Simulation summary

## Sr2RuCdO6 [C2/m]
PBEsol+SOC results
near-Fermi-level density of states (DOS, window half-width ≈ 0.4 eV): 0.394 states/eV per atom
largest atomic spin magnetic moment: 1.244 μB
magnitude of the largest atomic orbital magnetic moment: 0.088 μB